{"formula": "ScGaS3", "case": "2D slab, two layers, turned 180°, S over a deeper S", "xc": "PBE+D3(BJ)", "binding energy of the two layers [J/m²]": 0.350}
{"formula": "SrTiO3", "sg": "P4mm", "xc": "revTPSS", "remark": "doubtful", "hole mass (harmonic mean over directions) [m_e]": 1.162}
{"formula": "TiPdCdZn", "sg": "Pmm2", "xc": "PBEsol", "remark": "doubtful: the average over energy may be far from the value at the Fermi level itself, and can even change the other way", "density of states within about 0.4 eV of the Fermi level [states/eV per atom]": 0.760}
{"formula": "RbAgY2F8", "sg": "P2/m", "case": "1 + 1 superlattice", "xc": "PBEsol", "volume [Å³ per atom]": 15.5}
{"formula": "W3Mo", "sg": "P2/m", "xc": "PBEsol", "density of states within about 0.4 eV of the Fermi level [states/eV per atom]": 0.515}
{"formula": "TiNbRe2", "sg": "C2/m", "xc": "PBEsol", "volume [Å³ per atom]": 15.3}
{"formula": "Ta2NbCN2", "sg": "Amm2", "xc": "r²SCAN", "lattice constant a [Å]": 2.920, "lattice constant b [Å]": 9.201, "lattice constant c [Å]": 5.211, "density [g/cm³]": 11.74, "mean distance to the nearest neighbour [Å]": 2.099, "mean distance from Ta to its 6 nearest neighbours [Å]": 2.182}
{"formula": "NbCr2RuN2", "sg": "P4mm", "xc": "LDA", "density of states within about 0.4 eV of the Fermi level [states/eV per atom]": 0.792, "largest spin moment on one atom [μB]": 0.000}